Calculated properties

## TaSe2 in P-6m2, Br substituting for Se (site 1 of 4), 1 in 24
rVV10 results
substitution energy: -0.53 eV

## triclinic Cd₅Zn₂S₇ in P1, no. 1, Al substitutional on Cd (site 5 of 5), 1 in every 10 substituted
DFT (LDA) results
remark: doubtful: it includes the strain energy of another functional's geometry
substitution energy: 0.13 eV

## orthorhombic BaNCOI in Pnma, no. 62, As substitutional on C, 1 in every 8 substituted
vdW-DF2 results
remark: doubtful: it includes the strain energy of another functional's geometry
substitution energy: 3.30 eV

## L12 TiAl3 in Pm-3m, Zn substituting for Al, 1 in 24
BLYP results
remark: doubtful: it includes the strain energy of another functional's geometry
substitution energy: -0.04 eV

## rhombohedral V₂Mn₃CoSi₂ in R3m, no. 160, Pt substitutional on Co, 1 in every 4 substituted
DFT-HSE06 results
substitution energy: 0.20 eV

## monoclinic In₃Ga₅P₂As₆ in Cm, no. 8, Bi substitutional on As (site 2 of 6), 1 in every 18 substituted
BEEF-vdW results
substitution energy: 0.95 eV

## RuAl2 in Fddd, Cd substituting for Ru, 1 in 8
vdW-DF-cx results
remark: doubtful: it includes the strain energy of another functional's geometry
substitution energy: 4.07 eV

## AlSBr in C2/m, Ge substituting for Al, 1 in 12
PET-OMat-S+D3(BJ) (machine-learned potential) results
substitution energy: 2.76 eV

## Ca2MgAu3Al4 in C222, Ga substituting for Al (site 1 of 3), 1 in 12
DFT-PBEsol results
remark: doubtful: it relaxed to a cell whose proportions differ from the given one's by over 8%
substitution energy: 0.20 eV

## cubic RaSrHfSnO₆ in F4̄3m, no. 216, Y substitutional on Ra, 1 in every 4 substituted
DFT-PBEsol results
remark: doubtful: the cell isn't fully relaxed
substitution energy: 2.11 eV

## monoclinic VPt₂Se₄Te₂ in C2/m, no. 12, S substitutional on Te, 1 in every 6 substituted
SevenNet-l3i5 (machine-learned potential) results
remark: doubtful: it includes the strain energy of another functional's geometry
substitution energy: -0.38 eV

## Cs3LaI6 in P42/m, Rb substituting for Cs (next to 2 Cs and 8 I), 1 in 12
r2SCAN+D3(BJ)-ATM+SOC results
remark: doubtful: it includes the strain energy of another functional's geometry
substitution energy: 0.20 eV

## tetragonal MgCu₂SiTe₄ in I4̄2m, no. 121, Ga substitutional on Si, 1 in every 4 substituted
DFT-r2SCAN results
substitution energy: -0.67 eV

## In5P2As3 in C2, Si substituting for P, 1 in 6
DFT-r2SCAN results
substitution energy: 1.87 eV

## monoclinic Sc₂In₃GaN₆ in Cm, no. 8, O substitutional on N (site 6 of 6), 1 in every 24 substituted
MACE-MPA-0 (machine-learned potential) results
substitution energy: -3.16 eV

## tetragonal Pd₅AuCu₂ in I4/mmm, no. 139, Pt substitutional on Cu, 1 in every 8 substituted
PET-OMat-S (machine-learned potential) results
substitution energy: 0.17 eV

## Ba4PoI4 in C2/m, S substituting for I (5-fold site), 1 in 12
r2SCAN+SOC results
remark: doubtful: it includes the strain energy of another functional's geometry
substitution energy: -1.26 eV

## triclinic Pb₃Sn₂HgSe₆ in P1̄, no. 2, Sb substitutional on Pb (site 2 of 2), 1 in every 9 substituted
DFT-PBEsol results
substitution energy: 0.67 eV

## hexagonal Nb₂Fe₃Co in P6₃/mmc, no. 194, Al substitutional on Fe, 1 in every 18 substituted
DFT-PBEsol results
substitution energy: -0.54 eV

## ScAu in Pm-3m, Cd substituting for Sc, 1 in 16
r2SCAN-L results
remark: doubtful: it includes the strain energy of another functional's geometry
substitution energy: 0.56 eV

## trigonal MnIr₃Al₂ in P3̄m1, no. 164, Ga substitutional on Al, 1 in every 12 substituted
SevenNet-0 (machine-learned potential) results
substitution energy: 0.98 eV

## Nb3B4 in C2/m, V substituting for Nb (7-fold site), 1 in 15
PET-OMAD-S (machine-learned potential) results
substitution energy: 0.17 eV

## monoclinic Zr₃FeSi₃ in C2/m, no. 12, Ge substitutional on Si (next to 3 Fe), 1 in every 18 substituted
PET-OMat-S (machine-learned potential) results
substitution energy: 0.63 eV

## CaAg2Ga2 in I4/mmm, Sn substituting for Ga, 1 in 18
PET-OMat-S (machine-learned potential) results
substitution energy: 0.09 eV

## rhombohedral Rh₃S₈ in R3̄, no. 148, Se substitutional on S (4-fold site), 1 in every 24 substituted
MS-B86bl results
remark: doubtful: it includes the strain energy of another functional's geometry
substitution energy: -0.01 eV

## tetragonal CuAlS₂ in P4̄m2, no. 115, Zn substitutional on Cu, 1 in every 16 substituted
SevenNet-l3i5 (machine-learned potential) results
substitution energy: -0.27 eV

## rock salt ZnO in Fm3̄m, no. 225, Ru substitutional on Zn, 1 in every 27 substituted
r2SCAN+SOC results
substitution energy: 3.02 eV

## Ga4NP3 in Pmm2, Te substituting for P (site 2 of 2), 1 in 12
DFT-r2SCAN results
substitution energy: 1.16 eV

## cubic Pb₂AlNbO₆ in Fm3̄m, no. 225, Sn substitutional on Pb, 1 in every 8 substituted
DFT-PBEsol results
substitution energy: 0.30 eV

## trigonal GaAl₂AsSb₂ in P3m1, no. 156, Sn substitutional on Al (site 1 of 4), 1 in every 16 substituted
SCAN+rVV10 results
remark: doubtful: it includes the strain energy of another functional's geometry
substitution energy: 1.20 eV

## Cu2HgSiS4 in Pmn21, Ru substituting for Si, 1 in 4
PET-OMat-S (machine-learned potential) results
substitution energy: 2.05 eV

## tetragonal CaHf₂Ir₂ in I4/mmm, no. 139, Sc substitutional on Hf, 1 in every 10 substituted
DFT-HSE06 results
substitution energy: 0.01 eV